DFT results

Compound	Space group	Method	Volume [Å³ per atom]
MgAl$_3$O	P$\bar{3}$m1, No. 164	r2SCAN	14.1
NbV$_7$Te$_8$	P$\bar{3}$m1, No. 164	r2SCAN+rVV10	22.7
Mg$_4$HfN$_4$	C2/m, No. 12	r2SCAN	12.2
CaLa$_2$Fe$_3$Ru$_3$Ge$_6$	I$\bar{4}$m2, No. 119	r2SCAN	18.1
Sn$_2$MoTe$_5$	P312, No. 149	r2SCAN+rVV10	30.4
Na$_4$WSe$_4$S	P$\bar{1}$, No. 2	r2SCAN	28.6
CaTiVCoCu	Cmcm	r2SCAN	17.6
YGa$_3$Ge	Pnma, No. 62	r2SCAN	21.2
PtSiS	Pca2$_1$, No. 29	r2SCAN	16.3
GaSiBO$_5$	P1, No. 1	r2SCAN	10.5
ordered In$_{0.8}$Al$_{0.2}$N	Cc, No. 9	r2SCAN	14.4
PtGa	P63/mmc	r2SCAN	16.8
MnRh$_3$Sb$_4$	Pmna, No. 53	r2SCAN+rVV10	19.4
PtSc$_2$S$_4$	Cmmm, No. 65	r2SCAN+rVV10	19.0
La$_4$YTi$_4$N$_{10}$	I4mm, No. 107	r2SCAN	14.3
MoMn$_4$Ru$_3$	P$\bar{6}$m2, No. 187	r2SCAN	13.9